DFT results

Crystal, Symmetry, System, Functional, Remark, Result
a single N adatom on Cu(110), -, -, transition-state theory on PBEsol with r²SCAN+rVV10's prefactor, the same calculation in r2SCAN+rVV10 missed its lab check on barriers, hop frequency per pathway in the easiest direction at 25 °C 4.7e+06 s⁻¹; hop frequency per pathway in the easiest direction at 100 °C 8.3e+07 s⁻¹; hop frequency per pathway in the easiest direction at 250 °C 2.2e+09 s⁻¹; hop frequency per pathway in the easiest direction at 400 °C 1.3e+10 s⁻¹
"wurtzite AlN doped with 25% B on the cation sites, with the dopants aligned in continuous columns along the c axis", -, fully relaxed Al36B12N48 supercell, PBEsol, not checked against measurements, a 2.985 Å; lattice constant c 4.758 Å
O vacancy near the interface in Hf0.5Zr0.5O2/SiO2/Si(001), -, "0.1 Å into the amorphous Hf0.5Zr0.5O2 from interface 3, the second interface of SiO2 with Hf0.5Zr0.5O2, at a site bonded to 1 Si + 1 Zr", HSE06, one site in one model; one charge is only metastable; a lower structure may be missing; this method missed its lab check; includes rebonding, "mass-weighted atomic displacement on charge capture or emission, ΔQ (+2/0) 20.0 amu^½ Å"
AlSb, F-43m, "Frank partial of vacancy type, Burgers vector 1/3⟨111⟩, line along ⟨110⟩, fault plane (111), lowest core structure found, dipole array with cores 18 Å apart", r2SCAN, not checked against measurements, "θ_min at the Al core 88 degrees; maximum bond angle at the Al core 144 degrees; minimum relative change in atomic Voronoi volume at the Al core, relative to bulk -7.0 %; upper limit of the per-atom Voronoi volume change with respect to the perfect crystal, Al core 17.9 %"